Computed values

Task: estimate the r2SCAN meta-GGA result for LiBi3O4At2 (Amm2).
Answer: electron mass (along b) 0.26 m_e, electron mass (along a) 0.32 m_e and electron mass (along c) 1.3 m_e